crystal & symmetry & system & method & remark & result \\
\hline
tungsten molybdenum silicide W$_{2}$MoSi$_{6}$ & Fmmm, orthorhombic & - & PET-OMat-S (machine-learned potential) & - & volume 14 Å³/atom \\
WC-type NbN(11$\bar{2}$0) surface & P$\bar{6}$m2, hexagonal & 5.9-Å-thick slab & DFT (PBEsol) & - & mean distance to the nearest neighbour 2.103 Å; distance between the film's outermost nuclei 4.197 Å; shortest distance between two atoms 2.044 Å \\
intermetallic Mg$_{7}$Al & P$\bar{6}$m2, hexagonal & neutral Al vacancy ($\mathrm{V_{Al}}$), Al-rich limit, 48-atom supercell & revPBE & doubtful & defect formation energy 0.6 eV \\
SnSi$_{5}$C$_{6}$ & P3m1, trigonal & - & DFT (PBEsol) & - & lattice constant a 3.158 Å; lattice constant c 15.59 Å \\
intermetallic Au$_{3}$Bi$_{3}$In$_{2}$Sn & P3m1, trigonal & - & DFT (PBE) & - & lattice constant a 4.819 Å; lattice constant c 12.27 Å; density 10.54 g/cm³; mean distance to the nearest neighbour 2.931 Å; mean distance from Bi to its 10 nearest neighbours 3.320 Å \\
2H-CuAlO2 & P63/mmc & - & PBE0 & - & calculated widest gap near the Fermi level 4.208 eV; calculated gap between filled and empty levels 4.208 eV \\
nickel iridium germanide NiIrGe & P4/nmm, tetragonal & (001) surface plane, 6.1-Å-thick slab & DFT (PBEsol) & - & mean distance to the nearest neighbour 2.535 Å; distance between the film's outermost nuclei 3.733 Å; shortest distance between two atoms 2.535 Å \\
1T-TiSe$_{2}$ & - & - & WC & - & density of states within about 0.2 eV of the Fermi level 0.321 states/eV per atom; mean Fermi velocity 4.246 10⁵ m/s \\
Pt$_{3}$Te$_{2}$Se$_{4}$ & - & 2D sheet & DFT (PBEsol) & - & ionization energy 5.3 eV \\
chalcopyrite CuBS$_{2}$(110) surface & - & 3.5-Å-thick slab & DFT (PBE) & - & electron affinity 3.7 eV \\
L12 Ni3Mn & Pm-3m & (111) surface, 8.1 Å film & MACE-MPA-0 (machine-learned potential) & - & surface energy 2.2 J/m2 \\
BiSbTe$_{3}$ & P2$_{1}$/m, monoclinic & - & RPBE+D3 & doubtful: the gap is so narrow that the bands may be crossed or inverted & calculated smallest direct gap 0.097 eV \\
intermetallic Co$_{3}$Ag(100) surface & Pmmn, orthorhombic & 6.2-Å-thick slab & DFT (PBE) & - & density of states within about 0.2 eV of the Fermi level 0.996 states/eV per atom; spin polarisation near the Fermi level -69.21 %; largest spin moment on one atom 1.780 μB \\
bismuth gallium oxide BiGaO$_{3}$ & R3c, rhombohedral & - & MACE-MPA-0 (machine-learned potential) & - & volume 13 Å³/atom \\
Sb$_{3}$AsSe$_{3}$ & R3m, rhombohedral & neutral Se-on-Sb antisite ($\mathrm{Se_{Sb}}$), 28-atom host supercell, chemical potentials taken from the elemental phases & PBEsol+D3(BJ) & doubtful: it includes the strain energy of another functional's geometry & defect formation energy 0.5 eV \\
ordered Sn$_{0.5}$GeSi$_{1.5}$N$_{4}$ & C2, monoclinic & In-for-Si substitution ($\mathrm{In_{Si}}$) (site 2 of 2), site fraction 1/6 & PET-OMat-S (machine-learned potential) & - & substitution energy 4.2 eV \\
europium boride EuB$_{6}$ & Pm$\bar{3}$m, cubic & neutral B vacancy ($\mathrm{V_{B}}$), Eu-rich limit, 28-atom supercell & r2SCAN+D4 & - & defect formation energy 3.8 eV \\
Au2CuSn3 & P-3m1 & - & DFT (PBEsol) & - & bulk modulus 90 GPa \\
tantalum arsenide TaAs & I4$_{1}$md, tetragonal & (100) surface plane, 8.7-Å-thick slab & PET-OMat-S (machine-learned potential) & - & surface energy 2.2 J/m2 \\
TaNb3C4 & R-3m & (11-20) surface, 7.9 Å film & vdW-DF-cx & doubtful: it includes the strain energy of another functional's geometry & surface energy 3.7 J/m2 \\
SrCaScVO$_{6}$ & I$\bar{4}$, tetragonal & - & PW91 & - & volume 12 Å³/atom \\
cesium manganese phosphide CsMn$_{2}$P$_{2}$ & I4/mmm, tetragonal & neutral Mn vacancy ($\mathrm{V_{Mn}}$), 25-atom host supercell, chemical potentials taken from the elemental phases & DFT (PBEsol) & - & defect formation energy 1.7 eV \\
Ta2NbC3 & Immm & (001) surface, 18.9 Å film & DFT (PBE) & - & work function 4.2 eV \\
TiHf2Si6 & C222 & neutral Hf vacancy, 36-atom cell, from the pure elements & DFT (PBE) & doubtful: it includes the strain energy of another functional's geometry & defect formation energy 3.9 eV \\
vanadium tantalum carbide VTaC$_{2}$ & R$\bar{3}$m, rhombohedral & (10$\bar{1}$0) surface plane, 5.2-Å-thick slab & rev-vdW-DF2 & - & work function 4.5 eV \\
KBe2BO3F2 & R32 & N substituting for O, 1 in 12 & DFT (r2SCAN) & - & net spin moment of the cell 1 μB; largest spin moment on one atom 0.423 μB \\
Cd2TeS & P-4m2 & - & Stillinger-Weber (force field) & - & volume 29 Å³/atom \\
ordered HfSe$_{0.5}$S$_{1.5}$ & P$\bar{3}$m1, trigonal & - & r2SCAN+D3(BJ) & - & energy of formation -1.8 eV/atom \\
intermetallic PtNi$_{2}$Al$_{3}$(100) surface & Cmmm, orthorhombic & 6.2-Å-thick slab & rev-vdW-DF2 & - & density of states within about 0.2 eV of the Fermi level 0.463 states/eV per atom \\
yttrium indium nitride YInN$_{2}$ & P4/mmm, tetragonal & (110) surface plane, 9.5-Å-thick slab & DFT (PBEsol) & doubtful & density of states within about 0.2 eV of the Fermi level 0.053 states/eV per atom \\
ordered Mg$_{0.5}$Zn$_{0.5}$O & P$\bar{4}$m2, tetragonal & - & rSCAN & doubtful: it includes the strain energy of another functional's geometry & energy of mixing from ZnO and MgO in the F-43m structure -10.38 meV/atom \\
hcp Ir & - & - & RPBE & - & density of states within about 0.4 eV of the Fermi level 1.146 states/eV per atom \\